Sn₂SbBr [P6̄m2] | PET-OMAD-S (machine-learned potential) | formation energy: -0.27 eV per atom
diamond cubic Si, (001) facet, 5.4 Å slab, dangling bonds saturated with H | HSE06 | computed smallest direct gap: 2.781 eV; vs experiment: bulk Si (diamond, Fd-3m): smallest direct gap = 3.4 eV (approximate)
PbB₂SnO₆ [R3̄], neutral B vacancy, supercell of 40 atoms | PBEsol | net spin moment of the cell: 1 μB | largest spin moment on one atom: 0.161 μB
CaGe₂ [P3̄m1] | PET-OMat-S (machine-learned potential) | volume: 23.7 Å³ per atom
rhombohedral BiI3 [R-3] | PBE+D3 | computed band gap: 2.36 eV; vs experiment: band gap = 1.67 eV
KO₄Cl [Pnma] | PBEsol | lattice constant a: 8.831 Å | lattice constant b: 5.653 Å | lattice constant c: 7.265 Å | density: 2.538 g/cm³ | mean distance to the nearest neighbour: 1.689 Å | shortest distance between two atoms: 1.453 Å; vs experiment: a = 8.82 Å (oP24, on the paper's own axes), density = 2.52 g/cm³ (orthorhombic)
CaSb₂ [Cmcm] | PBEsol | formation energy: -0.66 eV per atom
Cd₂PI [P3m1], (112̄0) facet, 8.7 Å thick | PBE | electron affinity: 3.85 eV
ZrCuSiP [P4/nmm], neutral P self-interstitial, 32-site supercell, all Δμ = 0 relative to the elemental phases | MACE-MPA-0 (machine-learned potential) | formation energy: 2.48 eV
CaZnCr4S8 [F-43m] | PBE | density: 3.456 g/cm³ | mean distance to the nearest neighbour: 2.415 Å | lattice constant a: 10.31 Å | mean distance from Zn to its 4 nearest neighbours: 2.428 Å | mean distance from Ca to its 4 nearest neighbours: 2.580 Å
graphite (C) [P6₃/mmc], 2D sheet, 5-layer | rev-vdW-DF2 | mean distance to the nearest neighbour: 1.423 Å | height between the outermost atoms: 13.31 Å | mean spacing of the layers: 3.328 Å
Ag [R3̄m], (0001) facet, 14.2 Å thick | SCC-DFTB (tight binding) | surface energy: 1.08 J/m²; vs experiment: Ag (Fm-3m): mean surface energy = 1.14 J/m² (crystal-vapor)
Hf2Ti2VN5 [I4mm] | PBEsol | lattice constant a: 3.056 Å | lattice constant c: 21.65 Å
zinc-blende GaP [F-43m], (110) surface, 5.8 Å film | PBE0@PBE | computed band gap: 1.79 eV; vs experiment: bulk GaP (sphalerite, F-43m): band gap = 2.24 eV (298 K)
GaSbP₆ [R3m], (112̄0) facet, 14.5 Å thick | PBEsol | density of states within about 0.2 eV of the Fermi level: 0.190 states/eV per atom
ordered In₁.₅Al₀.₅O₃ [R3], neutral In vacancy (site 2 of 3), 40-site supercell, all Δμ = 0 relative to the elemental phases | MACE-MPA-0 (machine-learned potential) | formation energy: 6.40 eV